DFT results

Crystal & Case & Method & Remark & Transition level above valence band of Al0.25Ga0.75N (-1/-2) [eV] & Transition level above valence band of Al0.25Ga0.75N (-1/-3) [eV] \\
\hline
an N vacancy near the interface of Si3N4 on the polar faces of Al0.25Ga0.75N & 2.3 Å into the amorphous Si3N4 from interface 2, the N face, (000-1), of Al0.25Ga0.75N against Si3N4, at a site bonded to 3 Si & DFT-r2SCAN & one site in one model; one charge is only metastable; the defect moves or rebonds away from this site; not converged with the cell's size; the same calculation in HSE06 missed its lab check & 4.79 & 4.17 \\